- reaction Ru(CH3C(CH)CHC(CH2)CH3)(EtCp)* → Ru(EtCp)* + CH3C(CH)CHC(CH2)CH3* on Ru(10-15): RPBE//rev-vdW-DF2 (remark: this method puts whole depositions too far uphill) energy of reaction with all species adsorbed separately -0.36 eV
- amorphous Al2O3 with 7.2 OH per nm², reaction O-H* + GaMe3 → O-GaMe2* + CH4 (GaMe3 = trimethylgallium), 1.11 nm² cell, gas at 10 Pa: transition-state theory on rev-vdW-DF2//r2SCAN+rVV10 (remark: this method missed its lab check on sticking probabilities; includes a surface proton's move; one patch of a glass that a learned potential made; the slab has a lower form) log10 of the net rate per site in s⁻¹ at 150 °C, for this reaction in the absence of competing ones 4.4, log10 of the net rate per site in s⁻¹ at 250 °C, for this reaction in the absence of competing ones 4.3, log10 of the net rate per site in s⁻¹ at 350 °C, for this reaction in the absence of competing ones 3.9, log10 of the net rate per site in s⁻¹ at 450 °C, for this reaction in the absence of competing ones 3.4
- non-crystalline InGaZnO4 formed by cooling at 270 kelvin per picosecond, O atom (bonded to 1 In and 2 Ga; 3.12 Å from the defect) at interstitial H (charge +1; as a hydroxyl; nearest metals Zn at 2.3 Å, Zn at 2.4 Å, Ga at 2.5 Å, Ga at 2.8 Å and In at 3.2 Å): LAK on r2SCAN geometries (remark: such values missed their lab check; a learned potential made the glass) ¹⁷O QCC (C_Q) 3.68 MHz
- a-In2O3, O atom (bonded to 3 In; 3.94 Å from the defect) at interstitial H (charge -1; as H on metal; nearest metals In at 1.8 Å, In at 1.9 Å, In at 2.8 Å, In at 2.9 Å and In at 3.5 Å): LAK on r2SCAN geometries (remark: such values missed their lab check; a learned potential made the glass; usually not the lowest form at this charge) ¹⁷O QCC (C_Q) 4.10 MHz
- 4H-SiC(0001) slab with every top-layer silicon atom terminated by one OH group, reaction O-H* + Ru(EtCp)2 → O-Ru(EtCp)* + EtCpH (Ru(EtCp)2 = bis(ethylcyclopentadienyl)ruthenium), A = 0.98 nm² per cell: HSE06-D3(BJ)//r2SCAN+rVV10 (remark: r2SCAN+rVV10 missed its lab check on barriers; a higher saddle may lie on the way; crowded by its periodic images; on the hexagonally stacked one of this polytype's two terraces; the saddle covers only part of the step) activation energy from the adsorbed state 3.01 eV, E_TS relative to the separated reactants 2.17 eV
- hydrogenated amorphous carbon (a-C:H) with 36% H (modelled as C96H54), one He atom, at one cell's lowest site, centred 2.65 Å from the nearest atom of the undisturbed glass, closest contact He to H 2.65 Å: r2SCAN+rVV10 (remark: not checked against measurements; the glass is a bond-switching model) incorporation energy E_inc (free-gas reference, negative means bound) -0.04 eV, ZPE term in the dissolution energy 0.01 eV
- gaseous InMe2F⁺, doublet, cation of: fluorodimethylindium: ωB97X-D3(BJ) zero-point energy correction 1.948 eV
- Rh(PF3) adsorbed on Al/Rh-terminated RhAl(110): optB88-vdW//rev-vdW-DF2 (remark: the same calculation in rev-vdW-DF2 missed its lab check) E_form using solid Rh and HF, PH3 and H2 gases as references -2.39 eV
- unpassivated, adsorbate-free Ge(001) surface, 2×1, reaction PH3(g) → PH2* + H* (dissociative adsorption; PH2 goes to the Ge atom and H to the P atom) at the two atoms of one dimer (bare Ge and bare P), A = 2.56 nm² per surface cell: r2SCAN+rVV10 (remark: the adsorbed state is at another site) zero-point correction to E_a from the adsorbed state -0.11 eV, ZPE contribution to the adsorption energy of the precursor state before reaction 0.08 eV
- gaseous ZrCl2(NH2)2, name: diamidodichlorozirconium: ωB97X-D3(BJ) Zr–Cl interatomic distance (central atom to ligand) 2.360 Å, Zr–N interatomic distance (central atom to ligand) 2.012 Å, Cl-Zr-Cl bond angle 113 degrees, minimum bond angle θ(Cl–Zr–N) 109 degrees, maximum Cl-Zr-N angle 110 degrees, N-Zr-N bond angle 105 degrees
- one Bi atom on free-standing monolayer 1H-MoS2 with Nb in place of one Mo, where it lands: r2SCAN+rVV10 (remark: this method missed its lab check) atom–sheet distance, measured from the sheet's mid-plane 4.06 Å
- slab model of the orthorhombic Pca21 HfO2 (101) surface (free-standing, 6 cation layers), polar axis [001], positive face: F⁻ added, negative face: O → F, 1 each per 36 Å²: r2SCAN+rVV10 (remark: not checked against measurements) bulk-normalized polar displacement at the slab center (component along the bulk polarization) 103 %, magnitude of the in-plane cation–anion polar displacement at the film center 0.193 Å, out-of-plane cation displacement relative to the anions at the slab centre (towards the positive face) 0.224 Å
- anatase-phase TiO2 in which 4 Ga and 4 Ta replace Ti atoms in a cell of 8 formula units, most stable ordering identified (P2/c), optimized at zero stress, undistorted anatase axes labeled so that a ≤ b: r2SCAN+rVV10 (remark: not checked against measurements) lattice parameter along the a axis 3.817 Å, lattice constant b 3.817 Å, unit-cell dimension c 9.912 Å, cell volume divided by the number of formula units 36.10 Å^3, maximum deviation of the cell angles from 90° 0.1 degrees
- slab model of the orthorhombic Pca21 ZrO2 (111) surface (free-standing, 2 cation layers), polar axis [001], H2O-covered surfaces (4 H2O/46 Å² each): one-shot HSE06 on r2SCAN+rVV10 orbitals and geometries (remark: not checked against measurements) total energy of the corresponding bulk phase relative to the bulk m-phase (P21/c) 62.4 meV per cation
- β-Si3N4, point defect Au_Si, overall spin moment 1 μB when the defect charge is 0, 0 μB when it is -1: HISS (remark: the spin is unsure; such barriers missed their lab check, and real ones can be far lower) E_b (Marcus), hole capture, q = -1 0.33 eV
- random fcc Au0.917Ni0.083 solid solution: r²SCAN average Bader charge of Au -0.03 e, average Bader charge of Ni 0.37 e